{"compound": "beta-Ga2O3", "space_group": "C2/m", "system": "Hf on Ga's site, on the 4i site with 6 O neighbours at a mean 2.00 Å, with the pure elements as reservoirs", "method": "r²SCAN with HSE06 band edges", "remark": "not checked against measurements", "energy of defect formation with the Fermi level at the gap centre [eV]": -5.11, "lowest-formation-energy charge state at midgap [e]": 1}